At the r2SCAN level, Hf₂NiAl₃ (space group R3̄m) shows a lattice constant a of 5.214 Å, a lattice constant c of 12.30 Å, a density of 8.543 g/cm³ and a mean distance to the nearest neighbour of 2.681 Å. According to HSE06, In₄Ga₂P₃As₃ (space group P3m1) (at 4 gigapascals) has a lattice constant a of 4.068 Å, a lattice constant c of 20.04 Å, a density of 5.298 g/cm³, a mean distance to the nearest neighbour of 2.449 Å, a shortest distance from In to its first shell of neighbours of 2.500 Å and a longest distance from In to its first shell of neighbours of 2.591 Å. As measured, VSb2 (I4/mcm) has a = 6.54, c = 5.62 Å (CuAl2 type (C16)). According to r2SCAN, vanadium diantimonide (VSb₂) (space group I4/mcm) has a lattice constant a of 6.567 Å, a lattice constant c of 5.577 Å, a density of 8.132 g/cm³, a mean distance to the nearest neighbour of 2.826 Å, a shortest distance from V to its first shell of neighbours of 2.789 Å and a longest distance from V to its first shell of neighbours of 2.845 Å. At the r2SCAN level, Ca₂RhPdZn (space group Cm) shows a lattice constant a of 7.077 Å, a lattice constant b of 8.653 Å, a lattice constant c of 4.138 Å, a density of 5.723 g/cm³, a mean distance to the nearest neighbour of 2.716 Å and a mean distance from Pd to its 10 nearest neighbours of 2.906 Å.